Computed values

PBEsol run on BiSSbTe2 (space group Cm), (010) surface, 4.2 Å thick film finished: specific surface energy = 0.26 J/m2